compound & symmetry & theory & Mn–Pt nearest-neighbor distance [Å] & La–Mn nearest-neighbor distance [Å] \\
\hline
LaMn$_2$Pt$_3$ & P6/mmm, #191 & r²SCAN & 2.62 & 3.22 \\